We ran r2SCAN-D4/SMD//B3LYP-D4 on the Si–O bond-breaking step in the wet etching of SiO2 (modeled by the Si(OH)2F-OSi(OH)3 cluster) by aqueous HF with acetic acid (associative reaction path, 1 M etchant as a preformed complex, 3 added explicit waters) (remark: this method missed its lab check) and found that its relative Gibbs energy of the pre-reactive complex (25 °C, separated reactants as zero) is -2.2 kJ mol⁻¹, its G_rel of the 1st TS (forming Si–F bond, 25 °C, zero at separated reactants) is 17.9 kJ mol⁻¹, its Gibbs energy change from the separated reactants to the first intermediate (adduct) at 25 °C is 6.0 kJ mol⁻¹, its Gibbs free energy of TS2 (2 H transfers) relative to the separated reactants at 25 °C is 22.3 kJ mol⁻¹, its G(INT2, adduct) − G(separated reactants) at 25 °C is 24.7 kJ mol⁻¹ and its ΔG(TS3, Si–O cleavage) vs. separated reactants at 25 °C is 31.5 kJ mol⁻¹.

We ran rev-vdW-DF2 on the (CH3)3CN adlayer on the Si-terminated (10-11) surface of hexagonal MoSi2 (slab area 1.07 × 10⁻¹⁴ cm² per cell) (remark: the surface itself rearranges; a forced packing, past saturation) and found that its surface work function at 4.7 adsorbates/nm² is 3.58 eV and its average net Bader charge on each adsorbate at 4.7 nm^-2 is -1.39 e.

We ran DFT-r2SCAN on an In atom (with a share of the trapped electrons; neighbours O at 2.19, 2.45 and 2.45 Å; nearest metal Ga at 2.81 Å; 2.55 Å from the defect) at an O vacancy holding one H (charge -1; as H on metal; the missing O was bonded to 1 Ga and 2 Zn; nearest metals Ga at 1.8 Å, Zn at 2.1 Å, In at 2.5 Å, Zn at 3.0 Å and Zn at 3.4 Å) in amorphous InGaZnO4 (remark: not checked against measurements; a learned potential made the glass; metals trap two of the electrons, and in HSE06 such forms are almost never as stable as charge +1; includes a lasting rearrangement of the glass; without the cell's charged background, about 0.2 eV higher per unit of positive charge; with the core hole its sign may differ) and found that its initial-state ΔBE(In 1s) vs. the In mean in the defect-free film is 0.85 eV and its initial-state ΔBE(In 1s) vs. the same atom without the defect is 0.38 eV.

We ran r2SCAN molecular dynamics on the recoil ejection of F from the surface of Si0.5Ge0.5(100)-(2×1), with one H on each dimer atom, then modified (H replaced by F: 0.8 per nm²) (1.22 nm² slab at 0 K, F launched at 6.773 eV along the outward normal from 0.06 Å below the top atom, 1 bond to substrate Si, single run) and found that its normal translational energy En of F at time 6.77 fs is 5.24 eV, its normal translational energy En of F at time 14.83 fs is 3.43 eV, its normal translational energy En of F at time 23.83 fs is 2.23 eV, its normal translational energy En of F at time 35.83 fs is 1.45 eV, its normal translational energy En of F at time 49.33 fs is 1.09 eV and its normal translational energy En of F at time 64.33 fs is 0.91 eV.